{"compound": "orthorhombic yttrium molybdenum boride (YMoB₄)", "space_group": "Pbam, orthorhombic", "system": "temperature: 193, mass of: B, mass: 92.0", "method": "Boltzmann equation in r2SCAN, with B's mass set to 92", "r2SCAN Boltzmann-transport lattice thermal conductivity κ_lat at 193 K, averaged over x, y and z, with the mass of one element artificially changed [W/m-K]": 22.59, "phonon thermal conductivity κph in the highest-κ direction at 193 K, from the Boltzmann equation with r2SCAN and a modified mass for one element [W/m-K]": 24.52, "κ_lat along the lowest-conductivity axis (T = 193 K, BTE, r²SCAN, mass of one atomic species changed) [W/m-K]": 20.43, "ratio of maximum to minimum directional lattice thermal conductivity at 193 K from the Boltzmann transport equation with r2SCAN and an altered atomic mass for one element": 1.20, "r2SCAN BTE isotope-pure κph at T = 193 K, averaged over directions, with one element assigned a different mass [W/m-K]": 29.75, "average frequency-normalised phonon broadening at 193 K from Boltzmann transport in r2SCAN with a modified mass for one element [%]": 0.11}